r2SCAN+rVV10 gives NbP(103) on top of ScBO3(10-14) a d_min (film–substrate) of 2.20 Å and an interfacial dipole shift of 0.520 eV.
r2SCAN+rVV10 gives rhombohedral LaAlO3(01-12) on top of AlGaN2(100) [wurtzite (11-20)], lattice match 3 a d_min (film–substrate) of 1.79 Å.
r2SCAN+rVV10 predicts that R-3m Tl2O(0001) on Fd-3m Si(111) has a d_min (film–substrate) of 2.68 Å.
r2SCAN+rVV10 gives ScGe(001) on top of Te(10-10), lattice match 2 a d_min (film–substrate) of 2.54 Å and an interfacial dipole shift of -1.12 eV.
r2SCAN+rVV10 predicts that CuTe(001) on top of trigonal La2O3(0001) has a d_min (film–substrate) of 3.22 Å and an interfacial dipole shift of -0.0932 eV.
r2SCAN+rVV10 predicts that CuAu3(100) on top of tetragonal BaTiO3(100), lattice match 3 has a d_min (film–substrate) of 2.07 Å and an interfacial dipole shift of 0.667 eV.
r2SCAN+rVV10 predicts that Ba2TiSi2O8(100) on top of Si(111) has a d_min (film–substrate) of 1.67 Å.
r2SCAN+rVV10 gives OsSi(100) on top of AlAsO4(10-12), lattice match 2 a d_min (film–substrate) of 1.69 Å.
r2SCAN+rVV10 predicts that Fm-3m CaTe(100) on P3221 SiO2(10-11), fit 2 has a d_min (film–substrate) of 2.08 Å.
r2SCAN+rVV10 predicts that TiN(100) on top of RbYS2(10-14) has a d_min (film–substrate) of 2.49 Å and an interfacial dipole shift of 0.388 eV.
r2SCAN+rVV10 predicts that ErSb(100) on top of LiH(100) has a d_min (film–substrate) of 2.38 Å and an interfacial dipole shift of 1.28 eV.
r2SCAN+rVV10 predicts that Cu(111) on top of SrN6(001), lattice match 4 has a d_min (film–substrate) of 2.17 Å and an interfacial dipole shift of 0.470 eV.